We ran rev-vdW-DF2 on adsorbed Cl atom on IrSi(011) (setting b < a < c) with Si termination and a precoverage of 4.4 PF3 per nm² (A = 1.57 nm²) and found that its shortest bond from adsorbate Cl to surface Si is 2.10 Å. We ran rev-vdW-DF2 on Cl adatom on Ni-terminated δ-Ni2Si(100) (b < a < c setting) with 15.3 Si nm⁻² preadsorbed (A = 1.05 nm²) and found that its shortest bond from adsorbate Cl to surface Si is 2.14 Å. We ran rev-vdW-DF2 on atomic Cl adsorbed on Ni/Si-terminated NiSi(111) precovered with 1.9 (EtCp) per nm² (1.54 nm² cell) and found that its shortest bond from adsorbate Cl to surface Si is 2.13 Å.